DFT results

* Sn2CGe (P-4m2), substitutional P impurity at the Ge site, 1 in 8: PBE+D3 density of electronic states g(E) within roughly 0.4 eV on either side of the Fermi level 0.174 states/eV per atom
* ZnS, (110) thin film, about 10 Å thick, with Te for the outermost S: SCAN theoretical bandgap 1.51 eV
* ScAlO3 (R3c): PBE total (electronic + ionic) dielectric constant 15.9
* TaW2Mo3 (Cmm2): MACE-MPA-0 (machine-learned potential) formation enthalpy -0.04 eV atom⁻¹
* ordered ZnS0.8Se0.2 (I-4), neutral Se on the S site, 30-atom cell: HSE06@PBE theoretical maximum bandgap in the neighbourhood of the Fermi energy 2.871 eV, theoretical ε(lowest unoccupied) − ε(highest occupied) 2.871 eV
* α-Sn (Fd-3m), (111) surface plane, 11.5 Å film, hydrogen-capped: PBEsol+D3(BJ) (remark: doubtful) density of electronic states g(E) within roughly 0.2 eV on either side of the Fermi level 0.030 states/eV per atom
* Al, (0001) thin film, about 12 Å thick, with Fe for the outermost Al: WC density of electronic states g(E) within roughly 0.2 eV on either side of the Fermi level 1.128 states/eV per atom, spin polarisation of the electronic states near the Fermi level -56.49 %, maximum atom-resolved spin moment 2.605 μ_B
* In3P2As (C2221): r2SCAN (remark: doubtful: it includes the strain energy of another functional's geometry) formation enthalpy -0.37 eV atom⁻¹